Crystal  Space group  Theory  Result
TiW7  R-3m  DFT (r2SCAN)  single-crystal elastic constant C11 468 GPa; single-crystal elastic constant C12 196 GPa; single-crystal elastic constant C13 206 GPa; single-crystal elastic constant C33 466 GPa; single-crystal elastic constant C44 146 GPa; single-crystal elastic constant C14 15.1 GPa
Ca6NbO8  Fm-3m  DFT (r2SCAN)  magnetization M 0.00 Bohr magnetons per atom
ordered Cs0.75K0.25S  Immm  r2SCAN+rVV10  absolute value of the nuclear quadrupole coupling constant of sulfur 46.3 MHz; max. NQR freq. (S) 23.2 MHz
Ba6Zn5In  Cmmm  DFT (r2SCAN)  density of states at the Fermi energy 0.67 per eV per atom